DFT results

compound & space group & functional & result \\
\hline
Fr2CsK3Cl6 & C2/m & DFT (PBEsol) & shear modulus (Hill average) 7.69 GPa; Young's modulus (Hill average) 19.84 GPa; Poisson's ratio (Hill average) 0.289; longitudinal speed of sound in a polycrystal 2.733 km/s; transverse speed of sound in a polycrystal 1.488 km/s \\
Mg2Cd3Se3S2 & Cm & PET-OMat-S (machine-learned potential) & shear modulus (Hill average) 16.51 GPa; Young's modulus (Hill average) 44.42 GPa; highest zone-centre vibration of the computed cell 327.3 cm⁻¹; energy of mixing from Mg2Cd3Se5 and Mg2Cd3S5 in the Cm structure 5.609 meV/atom; Poisson's ratio (Hill average) 0.346; longitudinal speed of sound in a polycrystal 4.075 km/s \\
NbRu$_{5}$Al$_{4}$ & P4/mmm & PET-MAD-S 1.6 (machine-learned potential) & shear modulus (Hill average) 108.6 GPa; Young's modulus (Hill average) 276.5 GPa; elastic constant C11 345.9 GPa; elastic constant C12 130.5 GPa; elastic constant C13 127.7 GPa; elastic constant C33 362.0 GPa \\
Hf$_{3}$ZrZn$_{2}$N$_{2}$ & Cm & PET-OMat-S (machine-learned potential) & shear modulus (Hill average) 78.43 GPa; Young's modulus (Hill average) 196.0 GPa; highest zone-centre vibration of the computed cell 523.5 cm⁻¹; energy of mixing from Hf2ZnN and Zr2ZnN in the R-3m structure -0.302 meV/atom; Poisson's ratio (Hill average) 0.250; longitudinal speed of sound in a polycrystal 4.772 km/s \\
Ti2Nb4CN5 & P3m1 & PET-OMat-S (machine-learned potential) & shear modulus (Hill average) 162.6 GPa; Young's modulus (Hill average) 408.4 GPa; elastic constant C11 508.6 GPa; elastic constant C12 155.6 GPa; elastic constant C13 126.7 GPa; elastic constant C33 688.0 GPa \\
CsCu$_{2}$BiCl$_{6}$ & R$\bar{3}$ & SevenNet-0 (machine-learned potential) & shear modulus (Hill average) 3.09 GPa; Young's modulus (Hill average) 8.61 GPa; elastic constant C11 18.66 GPa; elastic constant C12 10.73 GPa; elastic constant C13 11.50 GPa; elastic constant C33 14.80 GPa \\
CaAl$_{2}$Ge$_{2}$O$_{8}$ & P$\bar{3}$ & rigid-ion Morse (force field) & shear modulus (Hill average) 42.99 GPa; Young's modulus (Hill average) 113.2 GPa; elastic constant C11 179.4 GPa; elastic constant C12 92.95 GPa; elastic constant C13 52.70 GPa; elastic constant C33 172.9 GPa \\
BaPtF & R$\bar{3}$m & PET-MAD-S 1.6 (machine-learned potential) & shear modulus (Hill average) 31.19 GPa; Young's modulus (Hill average) 83.33 GPa; elastic constant C11 145.9 GPa; elastic constant C12 90.46 GPa; elastic constant C13 43.76 GPa; elastic constant C33 127.1 GPa \\